Simulation summary

Within r2SCAN meta-GGA, ordered Mg0.8Hg0.2O in I4/m is found to have a mean atomic volume of 10.5 Å^3/atom. Within SCAN, Na2In4I3Cl3 in C2 (remark: doubtful: it includes the strain energy of another functional's geometry) is found to have a mixing energy relative to NaIn2I3 and NaIn2Cl3 in the Immm structure of -13.35 meV/atom.